Ag3SbO4 [P41], element: Ag by DFT-r2SCAN -> lowest frequency by r2SCAN among the optical phonons at the zone's centre and the waves that double the cell 11 cm⁻¹
MnO5Se [C2/c, no. 15] by DFT-r2SCAN -> theoretical band gap 0.9 eV
VMg3O4(100) surface [I4/mmm, no. 139] by r2SCAN+U -> ionization potential 2.3 eV
GaTi3N [Cmcm, no. 63] by DFT-r2SCAN -> phonon-limited resistivity at 300 K along the best direction 15.63 μΩ cm, ratio of the highest to the lowest resistivity by direction 6.72, phonon-limited resistivity at 77 K by Ziman's formula in r2SCAN 2.72 μΩ cm, rise of the phonon-limited resistivity with temperature at 300 K in r2SCAN 0.410 % per K, Drude lifetime of the electrons at 300 K in r2SCAN 11.7 fs, plasma energy in r2SCAN 3.73 eV
TaGaSr2O6 [I4/m, no. 87], gap: HSE06, wavelength: 589, thickness: 500 by r2SCAN with independent particles and HSE06's gap, at 589 nm -> refractive index at 589 nm, if that lies below the direct gap 2.024, birefringence at 589 nm, if that lies below the direct gap 0.007
Ti5Si4(110) surface [P41212, no. 92] by DFT-r2SCAN -> work function 4.6 eV
Sn2Mg2SbP3 [C2, no. 5] by r2SCAN+rVV10 -> lattice thermal conductivity in its best direction at 300 K by the Boltzmann equation in r2SCAN 11.65 W/(m K)
NiTeO4 [P2/c] by r2SCAN+U -> bulk modulus 165 GPa